| crystal | symmetry | system | theory | result |
|---|---|---|---|---|
| Co4Fe3 | - | (001) slab, ~10 Å slab cut parallel to {100} of the cubic parent structure, with Mn occupying the outermost Co sites | LDA | density of states within about 0.2 eV of the Fermi level 0.844 states/eV per atom; spin polarisation near the Fermi level -28.40 %; largest spin moment on one atom 3.529 μB |
| Al2CoCu | Fm-3m, cubic | (110) slab, slab thickness = 6.1 Å | HSE | density of states within about 0.2 eV of the Fermi level 0.439 states/eV per atom |
| CaScSe2 | - | (100) slab, ~8 Å slab cut parallel to the {110} planes of the cubic parent structure | WC | density of states within about 0.2 eV of the Fermi level 0.404 states/eV per atom |
| AuHfNTi | Cmcm, orthorhombic | - | r²SCAN | density of states within about 0.2 eV of the Fermi level 0.295 states/eV per atom |
| Ni13V2 | P-1, triclinic | (001) slab, slab thickness = 12.3 Å | r²SCAN | density of states within about 0.2 eV of the Fermi level 1.317 states/eV per atom |
| Ni6Cu5Al | Immm | (001) surface, 16.0 Å film | vdW-DF2 | density of states within about 0.2 eV of the Fermi level 0.850 states/eV per atom |
| Ag3CaIn | I4mm, tetragonal | - | HSE | density of states within about 0.2 eV of the Fermi level 0.353 states/eV per atom |
| CuGa4Y5 | P4/mmm, tetragonal | (101) slab, slab thickness = 6.8 Å | HSE | density of states within about 0.2 eV of the Fermi level 0.526 states/eV per atom |
| CN2Nb3 | P21, monoclinic | (110) slab, slab thickness = 8.8 Å | GGA-PBEsol | density of states within about 0.2 eV of the Fermi level 0.534 states/eV per atom |
| monoclinic Pt3Si | - | (110) slab, slab thickness = 4.5 Å | HSE | density of states within about 0.2 eV of the Fermi level 0.346 states/eV per atom |
| CaGe3V | P63/mmc, hexagonal | (11-20) slab, slab thickness = 6.1 Å | GGA-PBEsol | density of states within about 0.2 eV of the Fermi level 0.752 states/eV per atom |
| O'3-NaNiO2 | C2/m | (100) surface, 7.5 Å film | GGA-PBEsol | density of states within about 0.2 eV of the Fermi level 0.344 states/eV per atom; spin polarisation near the Fermi level -75.06 %; largest spin moment on one atom 0.636 μB |